Simulation summary

| Formula | System | Method | Remark | net spin magnetisation per cell [μ_B] | Largest atomic spin magnetic moment [μ_B] |
|---|---|---|---|---|---|
| brucite-type H₂NiO₂ | Cu_Ni, substituted fraction x = 1/9 | rev-vdW-DF2 | doubtful: the moment doesn't fit the electron count, so bands are partly filled on this k-mesh | 15.93 | 1.583 |